SCAN run on SrAgO2 (space group C2/m), Pt substituting for Ag (10-fold site), 1 in 6 (remark: doubtful: it includes the strain energy of another functional's geometry) finished: substitution energy = -0.70 eV
GAM run on KS₂Sc (space group R-3m, rhombohedral), As_S, 1 out of 14 finished: substitution energy = 3.26 eV
hybrid DFT (HSE06) run on Mn (space group Fm-3m, cubic), Cr_Mn, 1 out of 27 finished: substitution energy = 1.35 eV
hybrid DFT (HSE06) run on CCsFO₃Sr (space group Amm2, orthorhombic), Lu_Sr, 1 out of 4 (remark: doubtful: it includes the strain energy of another functional's geometry) finished: substitution energy = 2.69 eV
DFT (r2SCAN) run on Ba₃Nb₂O₉Sr (space group P-3m1, trigonal), Si_O (6-fold site), 1 out of 18 finished: substitution energy = 8.84 eV
optPBE-vdW run on B2 CoGa (space group Pm-3m, cubic), Ta_Co, 1 out of 16 (remark: doubtful: it includes the strain energy of another functional's geometry) finished: substitution energy = 1.51 eV
DFT-PBEsol run on ClNa₃O₄W (space group P4/nmm, tetragonal), P_O, 1 out of 16 finished: substitution energy = 5.84 eV
DFT-PBEsol run on Al₂C₃Ti₄V (space group R3m, rhombohedral), Si_C (site 2 of 3), 1 out of 12 finished: substitution energy = 3.78 eV